DFT results

- one Li atom on substrate-free monolayer 1H-MoTe2 with one vacant Mo site: RPBE on r²SCAN+rVV10 geometries (remark: the same calculation in r2SCAN+rVV10 missed its lab check) binding energy (at its deepest site, against the free atom, positive if bound) 2.87 eV, energy relative to the free atom (at the transition state for passing through) -1.71 eV, energy relative to an adatom on the pristine sheet (at its deepest site) -1.84 eV, energy relative to an adatom on the pristine sheet (at the transition state for passing through) -0.69 eV